Calculated properties

Compound	Space group	System	Functional	Remark	Result	experiment
1T-TiSe2	-	-	optB88-vdW	-	electronic density of states near the Fermi level (within about 0.2 eV) 0.280 states/eV per atom; mean Fermi speed 3.468 10⁵ m/s	-
monoclinic WNbVSi6	P2, #3	-	DFT (PBE)	doubtful: the k-mesh, or the interpolation on it, may be too coarse	electronic density of states near the Fermi level (within about 0.2 eV) 0.378 states/eV per atom	-
hexagonal CuCo3	P-6m2, #187	applied [1-100]–[0001] shear of +1.12%	DFT (PBEsol)	-	electronic density of states near the Fermi level (within about 0.2 eV) 1.032 states/eV per atom; mean Fermi speed 2.754 10⁵ m/s; spin polarization near E_F -67.09 %; largest on-site spin moment 1.654 μB; elastic strain energy 0.295 meV/atom; τ 0.788 GPa	-
rhombohedral AgNiAsBr	R3m, #160	at 1.5 GPa	DFT (PBEsol)	-	electronic density of states near the Fermi level (within about 0.2 eV) 0.639 states/eV per atom; mean Fermi speed 3.366 10⁵ m/s	-
tetragonal SnZnO2	P-4m2, #115	-	DFT (PBE)	-	electronic density of states near the Fermi level (within about 0.2 eV) 0.049 states/eV per atom	-
cubic perovskite SrIrO3	-	-	PBE+U	-	electronic density of states near the Fermi level (within about 0.2 eV) 0.833 states/eV per atom	-
hexagonal IrAs	P63/mmc, #194	keeping the CoAs lattice	r²SCAN+rVV10	-	electronic density of states near the Fermi level (within about 0.2 eV) 0.383 states/eV per atom; mean Fermi speed 8.919 10⁵ m/s	-
cubic TaNb3	Fm-3m, #225	-	DFT (PBEsol)	-	electronic density of states near the Fermi level (within about 0.2 eV) 1.461 states/eV per atom; mean Fermi speed 5.347 10⁵ m/s	-
VSnS2Se2	-	atomically thin sheet, uniaxial strain ε_yy = +0.75%, y in-plane and ⊥ shortest lattice vector	AM05	-	electronic density of states near the Fermi level (within about 0.2 eV) 0.500 states/eV per atom; spin polarization near E_F 53.60 %; largest on-site spin moment 0.923 μB	-
CeO	Fm-3m	-0.5% biaxial strain in the (111) plane	DFT (PBEsol)	doubtful	electronic density of states near the Fermi level (within about 0.2 eV) 1.238 states/eV per atom	-
tetragonal CuSiSb2	P4/mmm, #123	-	DFT (PBE)	doubtful	electronic density of states near the Fermi level (within about 0.2 eV) 0.483 states/eV per atom; mean Fermi speed 10.03 10⁵ m/s	-
Ti2GeO	Cmmm	-	DFT (PBEsol)	-	electronic density of states near the Fermi level (within about 0.2 eV) 0.365 states/eV per atom; mean Fermi speed 3.597 10⁵ m/s	-
Co2FeAl	Fm-3m	+1.5% uniaxial strain along [001], other dimensions held	vdW-DF-cx	doubtful	electronic density of states near the Fermi level (within about 0.2 eV) 0.276 states/eV per atom; spin polarization near E_F 61.42 %	-
orthorhombic TiNbSi2	Pmmm, #47	uniaxially strained by +3% along [010], zero transverse strain	DFT-LDA	-	electronic density of states near the Fermi level (within about 0.2 eV) 0.623 states/eV per atom; mean Fermi speed 4.418 10⁵ m/s; elastic strain energy 10.23 meV/atom; uniaxial stress (tension positive) 7.579 GPa	-
hexagonal MoZrN2	P63/mmc, #194	keeping the MoRuN2 lattice	r2SCAN meta-GGA	doubtful	electronic density of states near the Fermi level (within about 0.2 eV) 0.303 states/eV per atom	-
Hf5Al2C3	R-3m	-	DFT-LDA	-	electronic density of states near the Fermi level (within about 0.2 eV) 0.270 states/eV per atom	-
fcc Cu	-	-	r2SCAN meta-GGA	-	electronic density of states near the Fermi level (within about 0.2 eV) 0.285 states/eV per atom; mean Fermi speed 11.41 10⁵ m/s; Voigt–Reuss–Hill shear modulus 58.15 GPa; E_Hill 155.9 GPa; ν_VRH 0.341; longitudinal wave speed c_L in a polycrystal 5.107 km s⁻¹	shear modulus 48 GPa (fcc), Young's modulus 117 GPa (fcc), Poisson's ratio 0.34 (isotropic), longitudinal speed of sound 4.6 km/s (commercially pure copper M2)
rhombohedral Co4GaGe3	R3, #146	-2% biaxial strain parallel to (11-20)	DFT (PBEsol)	-	electronic density of states near the Fermi level (within about 0.2 eV) 0.699 states/eV per atom; spin polarization near E_F -44.62 %; largest on-site spin moment 0.256 μB; average in-plane stress (tensile positive) -6.800 GPa	-
rhombohedral NiCu4	R-3m, #166	applied [1-100]–[0001] shear of +1.2%	DFT (PBEsol)	-	electronic density of states near the Fermi level (within about 0.2 eV) 0.472 states/eV per atom; elastic strain energy 0.362 meV/atom	-
tetragonal Au2SbBi	P4/mmm, #123	-	DFT (PBEsol)	-	electronic density of states near the Fermi level (within about 0.2 eV) 0.484 states/eV per atom; mean Fermi speed 8.810 10⁵ m/s	-
hexagonal Mn6IrPd	P-6m2, #187	uniaxial [0001] strain of -1.6%	DFT (PBE)	-	electronic density of states near the Fermi level (within about 0.2 eV) 0.745 states/eV per atom; elastic strain energy 4.247 meV/atom; uniaxial stress (tension positive) -7.452 GPa	-
tetragonal CoFeN2	P-4m2, #115	+0.8% biaxial strain parallel to (001)	SCAN	-	electronic density of states near the Fermi level (within about 0.2 eV) 0.615 states/eV per atom; mean Fermi speed 3.247 10⁵ m/s	-
MoNbN2	P4/mmm	-	rev-vdW-DF2	-	electronic density of states near the Fermi level (within about 0.2 eV) 0.652 states/eV per atom; mean Fermi speed 5.327 10⁵ m/s	-
orthorhombic Ti3W3Zn4	Amm2, #38	-	DFT-LDA	-	electronic density of states near the Fermi level (within about 0.2 eV) 0.948 states/eV per atom	-